PtNi$_{4}$Hf (space group F$\bar{4}$3m, no. 216) was studied in r2SCAN, where its volume scaling exponent of the magnetic moment equals 2.08 and its inverse volume compressibility equals 224 GPa.

Within r2SCAN, GaV$_{3}$N (space group Cmcm, no. 63) is found to have a volume scaling exponent of the magnetic moment of 15.8 and an inverse volume compressibility of 153 GPa.

YCr2Fe10 (space group Immm) was studied in r2SCAN, where its volume scaling exponent of the magnetic moment equals 0.95 and its inverse volume compressibility equals 131 GPa.

AlCoHf (space group P$\bar{6}$2m, no. 189) was studied in r2SCAN, where its volume scaling exponent of the magnetic moment equals 2.99 and its inverse volume compressibility equals 148 GPa.

Within r²SCAN+rVV10, CrBa$_{3}$S$_{5}$ (space group P6$_{3}$/mcm, no. 193) is found to have a volume scaling exponent of the magnetic moment of 0.25 and an inverse volume compressibility of 49.0 GPa.

Co$_{3}$FeY$_{2}$ (space group P6$_{3}$/mmc, no. 194) was studied in r2SCAN, where its volume scaling exponent of the magnetic moment equals 0.90 and its inverse volume compressibility equals 106 GPa.

Al$_{2}$Ni$_{9}$Sb (space group P4/mmm, no. 123) was studied in r2SCAN, where its volume scaling exponent of the magnetic moment equals 1.90 and its inverse volume compressibility equals 197 GPa.

Within r2SCAN, PdTiZr$_{2}$ (space group P4/mmm, no. 123) is found to have a volume scaling exponent of the magnetic moment of 2.34 and an inverse volume compressibility of 117 GPa.

Within r2SCAN, Rh$_{2}$NiCo (space group I$\bar{4}$m2, no. 119) is found to have a volume scaling exponent of the magnetic moment of 0.54 and an inverse volume compressibility of 226 GPa.

Within r2SCAN, AlGaRu$_{2}$Fe$_{2}$Ti$_{2}$ (space group P$\bar{4}$m2, no. 115) is found to have a volume scaling exponent of the magnetic moment of 2.19 and an inverse volume compressibility of 183 GPa.

Within r2SCAN, CoZr$_{2}$Ge$_{2}$ (space group C2/m, no. 12) is found to have a volume scaling exponent of the magnetic moment of 1.98 and an inverse volume compressibility of 146 GPa.

Within r2SCAN, CuPdNi$_{2}$ (space group P4/mmm, no. 123) is found to have a volume scaling exponent of the magnetic moment of 0.94 and an inverse volume compressibility of 191 GPa.

Within r2SCAN, Ga$_{2}$ZnLa$_{5}$ (space group I4/mcm, no. 140) is found to have a volume scaling exponent of the magnetic moment of 0.46 and an inverse volume compressibility of 37.2 GPa.

Within r2SCAN, BaMnFeAs2 (space group I-4m2) is found to have a volume scaling exponent of the magnetic moment of 0.45 and an inverse volume compressibility of 53.4 GPa.

Gd2Fe17N3 (space group R-3m) was studied in r2SCAN, where its volume scaling exponent of the magnetic moment equals 0.50 and its inverse volume compressibility equals 152 GPa.

V11FeB8 (space group P2/m) was studied in r2SCAN, where its volume scaling exponent of the magnetic moment equals 2.45 and its inverse volume compressibility equals 264 GPa.

Al$_{3}$Cu$_{2}$CoZrSc$_{2}$ (space group Amm2, no. 38) was studied in r2SCAN, where its volume scaling exponent of the magnetic moment equals 3.48 and its inverse volume compressibility equals 114 GPa.

Within r2SCAN, EuPt2As2 (space group P4/nmm) is found to have a volume scaling exponent of the magnetic moment of 0.04 and an inverse volume compressibility of 119 GPa.

Within r2SCAN, NbCo4Cu (space group F-43m) is found to have a volume scaling exponent of the magnetic moment of 1.27 and an inverse volume compressibility of 194 GPa.

Within r2SCAN, Rh$_{2}$MnMg (space group P4/mmm, no. 123) is found to have a volume scaling exponent of the magnetic moment of 0.57 and an inverse volume compressibility of 151 GPa.

Within r2SCAN, GdScSi (space group I4/mmm) is found to have a volume scaling exponent of the magnetic moment of 0.02 and an inverse volume compressibility of 75.1 GPa.

Within r2SCAN, Ir$_{3}$Sr$_{5}$O$_{12}$ (space group P$\bar{6}$2m, no. 189) is found to have a volume scaling exponent of the magnetic moment of 0.10 and an inverse volume compressibility of 123 GPa.

Within r2SCAN, SnPt$_{6}$Mn (space group P4/mmm, no. 123) is found to have a volume scaling exponent of the magnetic moment of 0.57 and an inverse volume compressibility of 221 GPa.

Ni$_{6}$CoCr (space group Amm2, no. 38) was studied in r2SCAN, where its volume scaling exponent of the magnetic moment equals 1.38 and its inverse volume compressibility equals 198 GPa.